- orthorhombic AgPd2Ca2(100) in Immm, no. 71, 6.7 Å film: HSE06 density of states within about 0.2 eV of the Fermi energy 0.397 states/eV per atom
- HgS in P42/mnm, neutral Hg vacancy, 32-atom cell, Hg-rich: r2SCAN+D4 (remark: doubtful: it includes the strain energy of another functional's geometry) defect formation energy 2.7 eV
- rhombohedral WVNb2C3 in R3m, no. 160, neutral point defect W_{V}, 28-atom cell, from the pure elements: PBEsol defect formation energy 0.5 eV
- Mg2C3 in Pnnm, (001) surface, 7.4 Å film: SCAN ionisation energy 3.9 eV
- tetragonal PdSr2(101) in I4/mcm, no. 140, 12.7 Å film: HSE06 E_vac − EF 2.6 eV
- orthorhombic ordered LiTa0.5Nb0.5O3 in Pmm2, no. 25, point defect F_{O} (next to 1 Nb), 1 in 18: HSE06 (remark: doubtful: it includes the strain energy of another functional's geometry) substitution energy E_sub -0.3 eV
- orthorhombic Nb2TaGe6(001) in C222, no. 21, 20.2 Å film: BEEF-vdW (remark: doubtful: it includes the strain energy of another functional's geometry) surface energy γ 1.7 J m-2
- tetragonal Sc2Ba3O7 in I4/mmm, no. 139, neutral point defect V_{Ba} (12-fold site), 24-atom cell, from the pure elements: MACE-MPA-0 (machine-learned potential) defect formation energy 8.2 eV
- orthorhombic Zn2Pd8As in Immm, no. 71, neutral point defect V_{Zn}, 33-atom cell, from the pure elements: PBEsol defect formation energy 2.7 eV
- Si6CGe5 in C2, Sn substituting for Si (site 2 of 3), 1 in 24: r2SCAN unit cell dimension a 11.94 Å, b-axis length 5.359 Å, cell length c 7.599 Å, mean dopant–nearest-neighbour distance 2.278 Å, volume change per atom 1.389 %
- tetragonal ZnRu5Ta4 in P4/mmm, no. 123: r2SCAN unit cell dimension a 3.157 Å, cell length c 15.32 Å
- rhombohedral CuCs5As2(10-10) in R-3m, no. 166, 7.1 Å film: HSE12s (remark: doubtful: it includes the strain energy of another functional's geometry) surface energy γ 0.2 J m-2
- monoclinic HgCu2SiSTe3 in Cm, no. 8, point defect As_{Te} (site 1 of 2), 1 in 12: LDA substitution energy E_sub 0.5 eV
- monoclinic ordered W0.75Mo0.25S0.5Se1.5 in Cm, no. 8, neutral point defect S_{W} (next to 6 Se), 24-atom cell: LDA max. atomic spin moment ms 0.000 μB
- triclinic Mo2AlLiO8 in P-1, no. 2, point defect Ta_{Mo} (site 1 of 2), 1 in 8: SCAN+rVV10 (remark: doubtful: it includes the strain energy of another functional's geometry) substitution energy E_sub -0.6 eV
- triclinic GaIn2BNP3 in P1, no. 1: TPSS (remark: doubtful: the gap is so narrow that the bands may be inverted) electron band mass 0.15 m_e
- rhombohedral BiLa2S(11-20) in R-3m, no. 166, 10.9 Å film: HSE06 calculated band gap 0.0 eV
- Sc2GeO5 in C2/c, neutral Sc vacancy (site 3 of 3), 48-atom cell: HISS (remark: doubtful) calculated widest band gap in the vicinity of the Fermi level 3.353 eV
- IrRh2In4, (10-11) film, about 8 Å thick (on the ordered crystal's own axes), with Ga for the outermost In: r2SCAN density of states within about 0.2 eV of the Fermi energy 0.488 states/eV per atom
- monoclinic LaSe2 in C2/m, no. 12, neutral point defect F_{i}, 24-atom cell, Se-rich: r2SCAN defect formation energy -2.3 eV
- tetragonal ZnCuTi6 in P4/mmm, no. 123, neutral point defect V_{Ti} (next to 8 Ti and 4 Zn), 32-atom cell, from the pure elements: r2SCAN defect formation energy 2.2 eV
- trigonal Ni5Co2Fe3 in P3m1, no. 156, point defect Cu_{Ni} (site 5 of 5), 20% Cu: HSE06 density of states within about 0.4 eV of the Fermi energy 0.458 states/eV per atom, spin polarization near the Fermi level -51.48 %, cell spin magnetic moment 16.61 μB, max. atomic spin moment ms 3.191 μB
- trigonal Ru6NbTa2Ti3 in P-3m1, no. 164, neutral point defect Nb_{Ru} (next to 1 Nb, 3 Ta and 4 Ti), 36-atom cell: r2SCAN density of states within about 0.4 eV of the Fermi energy 0.748 states/eV per atom
- cubic GaP, point defect As_{Ga}, 1 in 16: DD-r2SCANH calculated widest band gap in the vicinity of the Fermi level 1.076 eV, calculated energy gap between occupied and unoccupied states 1.076 eV [experimental value: GaP (F-43m): band gap = 2.3 eV (p-type)]
- monoclinic OsK2Br6(110) in C2/m, no. 12, 17.6 Å film: r2SCAN max. atomic spin moment ms 1.411 μB
- tetragonal NiSbO4 in I41md, no. 109: PBEsol cell volume per atom 10 Å³/atom
- CaPd2Au4 in I4/mmm, (101) surface, 12.7 Å film: HSE12s E_vac − EF 4.8 eV
- monoclinic GeGa4Se7 in Pc, no. 7, point defect Sb_{Se} (site 2 of 7), 1 in 28: LDA (remark: doubtful: it includes the strain energy of another functional's geometry) substitution energy E_sub 1.9 eV
- orthorhombic WTiB2(010) in Pmc21, no. 26, 13.4 Å film: HSE06 (remark: doubtful: it includes the strain energy of another functional's geometry) surface energy γ 4.4 J m-2
- MgMn2F6 in R-3, (0001) surface, 15.2 Å film: PBEsol+DMFT largest long-lived d-shell local moment in the paramagnetic state 4.932 μB, maximum instantaneous local moment of a d shell 4.939 μB
- triclinic Ga4In3As7 in P1, no. 1, neutral point defect Ga_{In} (site 1 of 3), 28-atom cell: r2SCAN mean outward displacement of first-shell atoms from the defect site -0.136 Å, largest displacement of a host atom 0.141 Å
- CaIrO3-type CoNaF3, point defect O_{F} (site 1 of 2), 1 in 18: PBEsol (remark: doubtful) substitution energy E_sub 1.2 eV